[HSE06] cassiterite (O₂Sn), S_O center, charge +1, spin 1/2, about C2v symmetry, nucleus: Sn with 6 O at 2.06 to 2.10 Å, 3.75 Å from the atom with the most spin, mean of 2 alike (remark: this charge is never the stable one; the isotropic part lacks core polarization): tin-119 hyperfine tensor eigenvalue with the smallest absolute value = 15.2 MHz, ¹¹⁹Sn hyperfine A-tensor eigenvalue with the second-largest absolute value = 15.9 MHz, tin-119 hyperfine tensor eigenvalue with the largest absolute value = 16.4 MHz